Crystal & Symmetry & System & Functional & Remark & Result \\
\hline
Ti & P63/mmc, hexagonal & Fe substituting for Ti at the unstable stacking fault for 1/3[-12-10] slip on (10-10) & r²SCAN & this method probably overstates the magnetism & nearest-neighbor distance of Fe on the site nearest the fault plane 2.556 Å; Fe nearest-neighbour distance far from the fault plane 2.815 Å \\
GaAs & F-43m & Fe on Ga's site at the Ga core of the Lomer edge dislocation, Burgers vector 1/2⟨110⟩, line along ⟨110⟩, glide plane (001), core structure: 5/7 ring, one defect per 16.0 Å of line & r²SCAN & the crystal between the cell's cores is strongly sheared & shortest interatomic distance to Fe at the core in charge state -1 2.39 Å; Loewdin partial charge of the iron atom at the dislocation core, for overall defect charge -1 0.96 e; m_Hirshfeld(Fe) at the dislocation core, q = -1 3.34 μB; separation between the most favourable binding site and the centre of the dislocation core in charge state -1 9.1 Å; excess Voronoi cell volume in the defect-free core at its preferred segregation site (charge state -1) 1.5 % \\
iron interstitial in amorphous Si3N4 & - & charge +2, mean over cells' lowest sites & r²SCAN & this method missed its lab check; a learned potential made the glass; the guest binds to a flaw of the glass in some cells & nearest-neighbor distance of Fe 1.98 Å \\
GaSb & F-43m, cubic & Fe_Ga at the Sb core of the 30° Shockley partial dislocation, Burgers vector 1/6⟨112⟩, line along ⟨110⟩, glide plane (111), core structure: glide set, with its core atoms paired along the line, one defect per 17.3 Å of line & r²SCAN & - & shortest interatomic distance from Fe in the bulk crystal (charge state -1) 2.61 Å; q_Löwdin(Fe), bulk, defect charge -1 0.85 e; Hirshfeld moment on the Fe atom in the bulk crystal (q = -1) 3.32 μB \\
iron interstitial in amorphous HfO2 & - & charge -1, mean over cells' lowest sites & r²SCAN & this method missed its lab check; a learned potential made the glass; charge or spin leaves the guest in some cells & nearest-neighbor distance of Fe 1.98 Å \\